First-principles data

compound & space group & method & density-of-states mass of conduction electrons [m_0] & effective DOS N$_c$ (T = 300 K) [cm⁻³] & energy difference between the first and second conduction bands [eV] & effective mass of holes [m_0] & hole DOS mass m$_{dh}$ [m_0] & VB effective density of states at room temperature [cm⁻³] \\
\hline
C$_{12}$H$_{16}$BN$_6$NaS$_3$ & P$\bar{1}$ & r2SCAN+rVV10 & 5.2 & 2.9e+20 & 0.00 & 3.9 & 7.9 & 5.6e+20 \\
Rb$_4$Ba$_2$SnP$_4$ & Cc & r2SCAN+rVV10 & 0.29 & 4e+18 & 0.88 & 2.0 & 2.0 & 7e+19 \\